DFT results

crystal  symmetry  method  ratio of coherence conductivity κ_c to total lattice thermal conductivity κ_L at 300 K (BTE with the r2SCAN functional) [%]  ratio of κ_L in the most conductive direction to that in the least conductive at 300 K (Boltzmann transport, r²SCAN)  lattice thermal conductivity along the least conductive direction at 300 K (r2SCAN) [W/m-K]  mean fractional phonon linewidth at T = 300 K from r²SCAN Boltzmann transport calculations [%]  isotropic average of the lattice thermal conductivity tensor at 300 K (Boltzmann transport, r2SCAN meta-GGA) [W/m-K]
BaGa4O7  C2/c  Boltzmann equation in r²SCAN  8.28  1.68  3.70  1.89  4.65